Computed values

Ca2ScNi3As4 (space group P-4m2) by DFT-r2SCAN -> DOS at the Fermi level 0.42 per eV per atom
Ti$_{4}$WIr$_{3}$ (space group No. 139) by DFT-r2SCAN -> volume per atom 15 A^3/atom
CsRbThCl6 (space group P-31c) by r2SCAN+rVV10 -> V$_{zz}$ at the Cs nucleus 5.55 ×10²¹ V/m², electric field gradient asymmetry η at the cesium nucleus 0.00, magnitude of the Cs quadrupole coupling constant 0.460 MHz, highest-frequency Cs NQR line 0.099 MHz, V$_{zz}$ at the Rb nucleus 2.15 ×10²¹ V/m², electric field gradient asymmetry η at the rubidium nucleus 0.00
Mg$_{3}$PdIn$_{2}$ (space group No. 65) by DFT-r2SCAN -> width of the hyperbolic region 0.00 eV, mean ε2 over 800–2500 nm (interband only, no Drude term) 54
TaNb5Ru4 (space group C2/m) by DFT-r2SCAN -> Ta-5d N(E$_{F}$) per eV per Ta atom 0.57, Nb-4d N(E$_{F}$) per eV per Nb atom 0.74, Ru-4d N(E$_{F}$) per eV per Ru atom 0.56
HfFeAl (space group Imma) by r2SCAN with spin–orbit coupling -> spin magnetization 0.35 T
Sr$_{3}$Pd$_{2}$Sb$_{4}$ (space group No. 12) by r2SCAN+rVV10 -> Im ε$_{inter}$ at ħω = 3 eV 11, Im ε$_{inter}$ at ħω = 5 eV 6.7
CrH2C4PO4 (space group Cmce) by r2SCAN+rVV10 shifted to the HSE06 gap -> threshold energy for direct absorption of 1 per micrometer 3.21 eV, computed offset of the absorption onset above the band gap 0.07 eV, threshold energy for direct absorption of 10 per micrometer 3.69 eV, α$_{dir}$(589 nm) 0.00 per μm, photovoltaic efficiency limit of a 0.5 μm film from direct optical transitions 2.0 %